DFT results

AuAgY2Ca2Te6 in Amm2, No. 38, under biaxial strain of +2% in the (001) plane, other dimensions fixed by HSEsol → calculated direct band gap 1.550 eV
HfAu3NaTe4 in P-43m, No. 215 by HSE06 hybrid DFT → calculated direct band gap 1.646 eV
Cu2BaO2 in I41/amd, No. 141 by B3LYP → calculated direct band gap 3.165 eV
Cd4BeS5 in I-4, No. 82, at 1 GPa by HISS+SOC → calculated direct band gap 3.095 eV
Ga5Al3Sb4As4 in Amm2, +3% uniaxial strain along [100], other dimensions held by B1WC → calculated direct band gap 0.712 eV
CuRb2KO2 in I4/mmm, No. 139 by HSE06 hybrid DFT → calculated direct band gap 2.560 eV
Sr2HFCl2 in P-4m2, No. 115 by HSE06 hybrid DFT → calculated direct band gap 5.601 eV
SnZrHfS6 in Cm, No. 8, under biaxial strain of -1% in the (001) plane by CAM-B3LYP → calculated direct band gap 5.219 eV
AuNa3Se2 in R-3c, No. 167, constrained to the Na3AuS2 lattice by BLYP → calculated direct band gap 2.786 eV
CuAuCs4As2 in C2/m, No. 12, under uniaxial strain of +1.5% in the [100] direction by HSE06 hybrid DFT → calculated direct band gap 1.678 eV
AgCaCl3 in P-31m, No. 162 by GW (G₀W₀@r2SCAN) → calculated direct band gap 5.502 eV
GaLi2BSe4 in I-4, No. 82, constrained to the Li2GaBS4 lattice by HSE06 hybrid DFT → calculated direct band gap 2.849 eV